Computed values

Task: estimate the PBEsol result for the band of the antisymmetric C-H stretch of CH3 bonded to O (4 modes per cell) at the reacting site after the step O-H* + Si(nPr)(OMe)3 → O-Si(nPr)(OMe)2* + MeOH on low-cristobalite SiO2(101) (single-silanol coverage: 4.9 nm⁻²) (1.6 nm² supercell) (remark: not checked against measurements; the product may have lower forms; rough, from few k-points).
Answer: integrated IR absorption intensity per cell, summed over both in-plane polarisations 50 km/mol

Task: estimate the PBEsol result for the band of the symmetric Ge-H stretch of GeH3 bonded to Ge (one mode per cell) at the reacting site before the step GeH3* → GeH* + H2(g) (at two bonded surface atoms (Ge-GeH3 and Ge-H)) on otherwise H-saturated Si(110) surface (1.3 nm² supercell) (remark: not checked against measurements).
Answer: absolute IR intensity A per cell (E-field perpendicular to the surface) 38 km/mol